DFT results

## Ta3Ag2 in I4/mmm
PET-MAD-S 1.6 (machine-learned potential) results
remark: without LO-TO splitting
highest-frequency Γ mode without LO–TO splitting: 173 cm⁻¹